First-principles data

crystal  case  method  remark  polar cation–anion off-centring along the film normal in cation layer 2 [Å]  polar cation–anion off-centring along the film normal in cation layer 3 [Å]  polar cation–anion off-centring along the film normal in cation layer 4 [Å]  polar cation–anion off-centring along the film normal in cation layer 5 [Å]  polar cation–anion off-centring along the film normal in cation layer 6 [Å]  polar cation–anion off-centring along the film normal in cation layer 7 [Å]
a shorted capacitor of polar (Pca21) Hf0.5Zr0.5O2 (001) between Mo(110) electrodes  8 cation planes thick, ordered alloy, bcc Mo strained to fit the film, abrupt single-domain model, polarization counted from cubic fluorite, polarized from bottom to top, with one O vacancy between cation planes 3 and 4 from the bottom, on a site that is fourfold in the bulk, one per 79 Å², neutral cell, planes counted from the interface that the polarization points away from  r²SCAN+rVV10  not checked against measurements  0.27  0.28  0.29  0.29  0.29  0.29